DFT results

Compound	Symmetry	System	Functional	Remark	Result
β-Ga2O3	C2/m	Co on Ga's site, on the 4i site with 6 O neighbours at a mean 2.00 Å	DD-RSH-CAM	this method missed its lab check on levels	emission width at 300 K (hole capture at charge -1) 0.71 eV
Si0.5Ge0.5(100)-(2×1), with one Cl on each dimer atom	-	etch step (*Ge)(*Si)(*SiCl)GeCl + Cl(g) → (*Si)(*SiCl)GeCl2 + *Ge• (Cl• breaking the Ge-Ge back bond), at a site where one Ge atom starts bonded to Cl at 2.16, Si at 2.41, Si at 2.47, Ge at 2.44 Å, 1.22 nm² cell	r2SCAN+rVV10	one random arrangement of the alloy; without the halogen atom's spin-orbit coupling	zero-point correction to the adsorption energy before reaction 0.01 eV
amorphous In-Zn-O with In:Zn = 2:1	-	In atom (bonded to 6 O at 2.13 to 2.26 Å), defect-free quenched configuration #3	r2SCAN	such values missed their lab check, which had only other elements; a learned potential made the glass; the sign means little, as η is near 1	quadrupole coupling C_Q of ¹¹⁵In -90 MHz; field-gradient asymmetry η 0.94
Si–Cl bond scission via acid hydrolysis with H3O⁺(aq) in the post-halogen-etch silicon model cluster Si(SiH3)3–Cl	-	microsolvated by 6 additional H2O, c(etchant) = 1 mol/L, direct path without an adduct	LC-ωPBE-D3(BJ)/SMD//B3LYP-D4	this method missed its lab check; the change with temperature is unreliable; probably too high, as the hydronium must stay beside the bond	log10 of the Eyring rate per bond in s⁻¹ (80 °C, 1 mol/L of etchant) 4.1; log10 of the Eyring rate per bond in s⁻¹ (160 °C, 1 mol/L of etchant) 4.0
substitutional boron on an nickel site in a-Ni60Nb40	-	average over sites	r2SCAN	not checked against measurements; a learned potential made the glass; some hops differ from the host atom's; only 2 sites gave a value; sites were chosen for an easy hop of the host's atom	binding energy to a neighbouring Ni vacancy (positive if they attract) 0.14 eV
Mg1 O1	-	oxygen-site nitrogen, overall spin moment 2 μB when the defect charge is +1, 1 μB when it is 0	HISS	this method missed its lab check	transition level above valence band (+1/0) 1.63 eV; transition level below conduction band (+1/0) 6.18 eV
3R-MoS2	R3m	K on Mo's site	r2SCAN+rVV10 with HSE06 band edges	-	zero phonon line (hole capture at charge -2) 0.83 eV; relaxation energy (hole capture at charge -2) 0.04 eV; emission width at 300 K (hole capture at charge -2) 0.11 eV
hydroxyl-covered monoclinic HfO2(001) with a bridging OH density of 7.6 × 10¹⁴ cm⁻²	-	surface O atom (bonded to 2 Hf, and to Si of the adsorbate; accepting an H bond from O; 0.2 Å below the adsorbate-free surface's top heavy atom) beside intact adsorbed SiF4, adsorbate coverage of 0.95 per nm²	PBEsol ΔSCF on r2SCAN+rVV10 geometries	its lab check passed, but had no case like this	core-level O 1s binding energy (from the vacuum level of the adsorbate-free surface, calibrated to one measured line) 536.50 eV; core-level O 1s binding-energy shift (relative to the substrate's own line) 1.09 eV